Computed values

formula; symmetry; theory; volume [Å³ per atom]
CuPt6Sb; Fm-3m, No. 225; r²SCAN; 15.5